According to DFT-LDA, AlN2Y (P3m1) (+1.5% (0001) biaxial strain) has a volume per atom of 13.9 Å³ per atom.